Computed values

When Al impurity in HfN in Fm-3m, no. 225 (rich limits set by the pure elements or spontaneous vacancies, ignoring other compounds) is calculated with PBEsol on r²SCAN geometries (remark: the same calculation in r2SCAN missed its lab check), the equilibrium E_a for Hf-vacancy-assisted diffusion from the ground-state site, Hf-rich is 6.11 eV, the activation energy for N-vacancy-mediated diffusion at equilibrium under Hf-rich conditions, referenced to the most stable site is 5.89 eV, the activation energy for Hf-vacancy-mediated diffusion at equilibrium under N-rich conditions, referenced to the most stable site is 4.21 eV and the equilibrium E_a for N-vacancy-assisted diffusion from the ground-state site, N-rich is 11.58 eV.

We ran DFT (r2SCAN) on Cu impurity in HfC in Fm-3m, no. 225 (rich limits set by the pure elements or spontaneous vacancies, ignoring other compounds) (remark: this method missed its lab check; this route is in doubt) and found that its equilibrium E_a for Hf-vacancy-assisted diffusion from the ground-state site, Hf-rich is 14.63 eV and its activation energy for Hf-vacancy-mediated diffusion at equilibrium under C-rich conditions, referenced to the most stable site is 10.29 eV.